With GGA-PBEsol, we obtain for substitutional Bi on the S site (site 4 of 6) in Be2Zn6S6TeSe [Pm, No. 6] (1/12 substitution) (remark: doubtful) a cell spin magnetic moment of 0.362 μ_B and a maximum local spin moment of 0.076 μ_B.
With DFT-LDA, we obtain for a neutral Ga vacancy in a sheet of GaS (36-atom cell) (remark: doubtful) a cell spin magnetic moment of 1 μ_B.
With r²SCAN+rVV10, we obtain for substitutional P on the S site (next to 3 W) in WMoS2Te2 [P3m1, No. 156] (25% P doping) (remark: doubtful) a cell spin magnetic moment of 0.481 μ_B and a maximum local spin moment of 0.165 μ_B.
Calculations on a neutral Mg-site vacancy (site 1 of 2) in MgZn2S3 [P3m1, No. 156] (36-atom simulation cell) with GGA-PBEsol (remark: doubtful: the moment doesn't fit the electron count, so bands are partly filled on this k-mesh) yield a cell spin magnetic moment of 1.251 μ_B and a maximum local spin moment of 0.183 μ_B.
Calculations on substitutional Al on the Ge site (site 2 of 3) in SnGe3Si2N8 [Pm, No. 6] (1/6 substitution) with mBJ yield a cell spin magnetic moment of 1 μ_B and a maximum local spin moment of 0.226 μ_B.
Calculations on substitutional P on the S site (site 3 of 3) in Hf2S3Se [P3m1, No. 156] (1/12 substitution) with r²SCAN (remark: doubtful) yield a cell spin magnetic moment of 0.222 μ_B and a maximum local spin moment of 0.047 μ_B.
With GGA-PBE, we obtain for substitutional N on the O site in NaTlO2 [R-3m, No. 166] (1/14 substitution) a cell spin magnetic moment of 0.999 μ_B and a maximum local spin moment of 0.465 μ_B.
With PBE+D3, we obtain for a neutral Zn-site vacancy in MgZnSiO4 [I212121, No. 24] (28-atom simulation cell) a cell spin magnetic moment of 2 μ_B and a maximum local spin moment of 0.315 μ_B.
Calculations on a neutral As-site vacancy (site 5 of 5) in In3Al3PAs5 [Pmm2, No. 25] (24-atom simulation cell) with GGA-PBE (remark: doubtful) yield a cell spin magnetic moment of 0.406 μ_B and a maximum local spin moment of 0.025 μ_B.
Calculations on N substituting for O (site 3 of 5) in Sc4Y2O9 [R3] (5.56% N) with GGA-PBEsol yield a cell spin magnetic moment of 1 μ_B and a maximum local spin moment of 0.585 μ_B.
Calculations on a neutral Ta-site vacancy in tantalum(V) oxide [Cmmm, No. 65] (28-atom simulation cell) with GGA-PBEsol (remark: doubtful: the moment doesn't fit the electron count, so bands are partly filled on this k-mesh) yield a cell spin magnetic moment of 1.924 μ_B and a maximum local spin moment of 0.825 μ_B.
Calculations on Sn substituting for P in VPO5 [C2/m] (1 in 4) with GGA-PBEsol (remark: doubtful: the moment doesn't fit the electron count, so bands are partly filled on this k-mesh) yield a cell spin magnetic moment of 0.668 μ_B and a maximum local spin moment of 0.077 μ_B.